Simulation summary

We ran DFT-r2SCAN on hexagonal Ca2Pt6B3 (calcium platinum boride) in P-6m2 and found that its net spin moment is 0.00 Bohr magnetons per atom.
We ran r2SCAN+rVV10 on monoclinic Zn(OH)2·3H2O in C2 and found that its net spin moment is 0.00 Bohr magnetons per atom.
We ran r2SCAN+U on MnTiF8 in Imm2 (remark: the magnetic order is undecided) and found that its net spin moment is 0.00 Bohr magnetons per atom.
When monoclinic Ca6CuPb2P (calcium copper lead phosphide) in P21/c is calculated with DFT-PBE, the net spin moment is 0.00 Bohr magnetons per atom.